DFT results

| compound | system | theory | remark | result |
|---|---|---|---|---|
| Si(100)-2×1 with the dangling bond of every dimer atom saturated by one F | etch step (*Si)2(*SiF)SiF + H2O(g) → (*Si)2(*SiF)Si(OH) + HF(g) (H2O replacing F), in-plane cell area of 1.18 nm² | transition-state theory on HSE06-D3(BJ)//r2SCAN+rVV10 with a CCSD(T) cluster correction | r2SCAN+rVV10 missed its lab check on barriers | log10 of the rate of crossing the barrier in s⁻¹ (from the gas at 1 Torr, per free site, 25 °C) -11.3; log10 of the rate of crossing the barrier in s⁻¹ (from the gas at 1 Torr, per free site, 250 °C) -5.5; log10 of the rate of crossing the barrier in s⁻¹ (from the gas at 1 Torr, per free site, 600 °C) -2.3; log10 of the rate constant of crossing the barrier in s⁻¹ (from the adsorbed state, 25 °C) -9.2; log10 of the rate constant of crossing the barrier in s⁻¹ (from the adsorbed state, 250 °C) -0.1; log10 of the rate constant of crossing the barrier in s⁻¹ (from the adsorbed state, 600 °C) 4.8 |
| hydroxylated α-quartz SiO2(0001) surface with a geminal silanol density of 9.7 OH/nm² | etch step (*O)2Si(OH)2 + FNO(g) → (*O)2SiF(OH) + OH(NO)(g) (FNO replacing OH), cell area 1.44 nm² | transition-state theory on rev-vdW-DF2//r2SCAN+rVV10 | r2SCAN+rVV10 missed its lab check on barriers; a lower path may exist | log10 of the rate of crossing the barrier in s⁻¹ (from the gas at 1 Torr, per free site, 25 °C) -6.4; log10 of the rate of crossing the barrier in s⁻¹ (from the gas at 1 Torr, per free site, 250 °C) -3.5; log10 of the rate of crossing the barrier in s⁻¹ (from the gas at 1 Torr, per free site, 600 °C) -1.7; log10 of the rate constant of crossing the barrier in s⁻¹ (from the adsorbed state, 25 °C) 0.8; log10 of the rate constant of crossing the barrier in s⁻¹ (from the adsorbed state, 250 °C) 4.9 |